Calculated properties

Formula, Symmetry, Functional, Result
YScAs2, "R-3m, rhombohedral", r²SCAN, volume 23 Å³/atom
Ba4NiRhZn2, "P-6m2, hexagonal", r²SCAN+rVV10, zinc 3d occupation number per atom 10; occupied Zn 3d band center relative to the Fermi level -7.28 eV
K2SiAs2, "Ibam, orthorhombic", r²SCAN+rVV10 shifted to the HSE06 gap, refractive index along the a axis at 589 nm 2.51; refractive index along the b axis at 589 nm 2.65; refractive index along the c axis at 589 nm 3.17
HfNi3P2, "C2/m, monoclinic", r²SCAN, heat of formation -0.9 eV atom⁻¹